When a Be-on-Al substitution (BeAl) in sapphire (Al2O3) (charge state -1, off-center Be, free-carrier scattering neglected, defect concentration 1×10²⁰ cm⁻³, directionally averaged) is calculated with r2SCAN + T-matrix and Boltzmann transport (remark: this method missed its lab check on dopants that give free carriers; the defect's scattering is probably a little low), the reduction in lattice thermal conductivity at 300 K is 12 % and the excess thermal resistivity at 300 K is 3.6 m K/kW.